Simulation summary

a-Al2O3 (7.2 OH/nm²), F atom (bonded to Al of the surface) of reacted HF (split into F (on Al) and H (on O)), adsorbed at an areal density of 0.90/nm² by PBEsol ΔSCF on r2SCAN+rVV10 geometries (remark: its lab check passed, but had no case like this; one small patch, and a learned potential made the glass; the surface is metastable, as it has a lower form; other products may be lower) => BE(F 1s) relative to E_vac of the surface prior to adsorption (single-line experimental calibration) 689.90 eV
surface-hydroxylated m-HfO2(-111) (2.3 OH_t and 2.3 OH_br per nm²), F atom (bonded to C, and to Hf of the surface) of intact adsorbed CHF3, adsorbed at an areal density of 0.76/nm² by r2SCAN ΔSCF on r2SCAN+rVV10 geometries (remark: its lab check passed, but had no case like this) => BE(F 1s) relative to E_vac of the surface prior to adsorption (single-line experimental calibration) 693.37 eV